Simulation summary

Formula & Symmetry & Case & Method & Remark & Result & experiment \\
\hline
strontium iridium arsenide (SrIrAs) & P2$_{1}$3 & - & r2SCAN & - & mean atomic volume 23 Å³ per atom & - \\
TaSe2Cl2 & C2/m & - & r2SCAN+rVV10, averaged at 300 K & - & direction-averaged hole mass 1.57 m0 & - \\
LiMg$_{2}$Au intermetallic & Fm$\bar{3}$m & wavelength: 633, thickness: 10 & PBEsol & - & polarised reflectance contrast ΔR at 633 nm 0 points & - \\
rock-salt CaS & Fm-3m & - & r2SCAN+rVV10 & - & magnetic moment per atom 0.0 μB per atom & - \\
YGeBi & Cmcm & - & r2SCAN+rVV10 & - & ρ 8.11 g cm⁻³; cohesive energy (E$_{coh}$) 4.33 eV atom⁻¹; electronic DOS g(E$_{F}$) 0.312 per eV per atom & - \\
Zr$_{2}$Ga intermetallic & I4/mcm & - & isotropic Eliashberg theory in r2SCAN & - & isotropic Eliashberg T$_{c}$ 2.1 K & superconducting temperature 0.38 K (C16) \\
Pb2GaTaO6 & R3 & - & r2SCAN & - & magnetic moment per atom 0.0 μB per atom & - \\
NiPdSi & P-62m & - & r2SCAN & - & formation energy per atom -0.6 eV atom⁻¹ & - \\
LiIn2Te3I & Cm & - & r2SCAN+rVV10 & without LO-TO splitting & highest phonon wavenumber at q = 0 (without LO–TO splitting) 330 cm⁻¹ & - \\
Na$_{3}$YHg$_{4}$ intermetallic & Im$\bar{3}$m & - & r2SCAN & the magnetic order is undecided & magnetic moment per atom 0.0 μB per atom & - \\
strontium lead iodide (SrPbI$_{4}$) & P2/c & - & r2SCAN+rVV10 & - & frequency of the lowest-lying optical mode 21 cm⁻¹; highest vibrational frequency 138 cm⁻¹ & - \\
strontium yttrium sulfide (SrYS$_{2}$) & R$\bar{3}$m & - & r2SCAN & - & transparency bandwidth above the lowest plasmon energy 1.54 eV; width of the hyperbolic energy window 0.75 eV; chroma C* 61; L* colour parameter 63; CIE a* 22; CIELAB yellow-blue coordinate b* 57 & - \\
Li2CrF6 & P42/mnm & - & r2SCAN+U & - & ρ 3.26 g cm⁻³; formation energy ΔE$_{cp}$ relative to the most competing phases -51 meV atom⁻¹ & - \\
Zn(NH$_{2}$)F & P2$_{1}$2$_{1}$2$_{1}$ & - & r2SCAN+rVV10 & - & ρ 3.58 g cm⁻³; cohesive energy (E$_{coh}$) 3.49 eV atom⁻¹ & - \\
lithium cerium beryllium boride (Li$_{3}$Ce$_{3}$BeB$_{2}$) & P$\bar{6}$2m & - & r2SCAN, from the Fermi surface & - & average unscreened plasma frequency 2.00 eV & - \\
Li$_{2}$(BF$_{4}$)(BH$_{4}$) & P$\bar{4}$ & - & r2SCAN & - & mean atomic volume 11 Å³ per atom & - \\
strontium zinc hydride (SrZnH$_{4}$) & Cmc2$_{1}$ & - & r2SCAN & - & formation energy per atom -0.3 eV atom⁻¹ & - \\
lithium vanadium oxide (Li$_{3}$VO$_{4}$) & P$\bar{4}$3m & temperature: 300 & Boltzmann equation in PET-OMat, on a structure that the potential relaxed and DFT didn't & - & orientationally averaged κ$_{ph}$ at T = 300 K from the BTE with MLIP force constants 15.22 W m⁻¹ K⁻¹; BTE-calculated κ$_{latt}$ in the direction of easiest heat flow at 300 K (ML interatomic potential) 15.22 W m⁻¹ K⁻¹; phonon thermal conductivity κ$_{ph}$ in the direction where it is lowest, from the Boltzmann equation with an ML potential at 300 K 15.22 W m⁻¹ K⁻¹; ratio of largest to smallest principal lattice thermal conductivity at 300 K from the phonon Boltzmann equation with a machine-learnt potential 1.00; mean phonon thermal conductivity κ$_{ph}$ at 300 K for isotopically pure material (Boltzmann transport, machine-learned force field) 15.38 W m⁻¹ K⁻¹; average phonon linewidth as a percentage of frequency at 300 K from a BTE calculation with a machine learning potential (MLP) 1.5 % & - \\
Au$_{4}$Tl$_{3}$ intermetallic & R$\bar{3}$m & - & PBEsol, quasi-harmonic to first order & - & α$_{L}$ (directional mean, 300 K, PBEsol) 19.1 ppm/°C; PBEsol Grüneisen parameter γ at 300 K 2.28 & - \\
potassium sodium copper sulfide (KNaCu$_{4}$S$_{4}$) & P2/m & - & r2SCAN, for the best-conducting or the mean polarisation & - & E$_{pl}$ of the lowest plasmon mode (best-conducting or average polarization) 2.02 eV & - \\
lithium aluminum nitride (Li$_{8}$AlN) & P3m1 & wavelength: 800, thickness: 10 & r2SCAN, from the optical spectrum & - & Drude plasma frequency 5.13 eV & - \\
Cs$_{3}$S$_{4}$I$_{9}$ & P2 & - & HSE06 & - & calculated band-gap energy 2.7 eV & - \\
GeF$_{2}$ & P2$_{1}$2$_{1}$2$_{1}$ & - & r2SCAN & - & m*$_{DOS}$,e 2.62 m0; minimum directional electron effective mass 0.83 m0; m*$_{e}$ along the heaviest axis 3.12 m0; CB to CB+1 separation ΔE at the CBM k-point 0.26 eV; density of states effective mass of holes m$_{dh}$ 2.11 m0; minimum eigenvalue of the hole effective-mass tensor 1.92 m0 & - \\
Th$_{2}$SiO$_{6}$ & C2 & - & r2SCAN+rVV10 & - & frequency of the lowest-lying optical mode 103 cm⁻¹; maximum zone-center phonon frequency with LO-TO splitting 1098 cm⁻¹; total width of the hyperbolic bands 478 cm⁻¹ & - \\
strontium gold oxide (Sr$_{3}$Au$_{2}$O$_{6}$) & Pmmm & - & an optimally tuned hybrid (PBE-based) & - & tuned short-range exact-exchange admixture 22.6 %; Wannier spread Ω of the orbital used for tuning 1.16 Å² & - \\
Tl5Se2Br & I4/mcm & - & r2SCAN+rVV10 & - & magnetic moment per atom 0.0 μB per atom & - \\
lithium hafnium nitride (LiHf$_{2}$N$_{3}$) & Immm & - & PBE & - & minimum directional electron effective mass 0.23 m0; m*$_{e}$ along the heaviest axis 40.526 m0; m*$_{DOS}$,e 0.977 m0; CB to CB+1 separation ΔE at the CBM k-point 1.09 eV; minimum eigenvalue of the hole effective-mass tensor 0.705 m0; hole effective mass in the heaviest direction 1.055 m0 & - \\
CaAg$_{2}$SnPo$_{4}$ & I$\bar{4}$2m & - & HSE06 & - & calculated band-gap energy 0.6 eV & - \\
lithium zinc oxide (Li$_{4}$ZnO$_{3}$) & Imm2 & - & r2SCAN & - & mean atomic volume 9 Å³ per atom & - \\
platinum indium antimonide (Pt$_{2}$InSb) & Pbcm & - & r2SCAN & - & mean atomic volume 20 Å³ per atom & - \\
Ti$_{2}$MoGeC$_{2}$ & P6$_{3}$/mmc & - & isotropic Eliashberg theory in PBEsol & - & isotropic Eliashberg T$_{c}$ 4.2 K & - \\
NiCN$_{2}$ & P6$_{3}$/mmc & - & LDA & - & inverse absorption coefficient α⁻¹ at 30.4 nm from time-dependent density functional theory 15.6 nm; inverse absorption coefficient α⁻¹ at 58.4 nm from time-dependent density functional theory 7.5 nm; reflectance at a wavelength of 30.4 nm from time-dependent density functional theory 1.48 %; reflectance at a wavelength of 58.4 nm from time-dependent density functional theory 13.1 % & - \\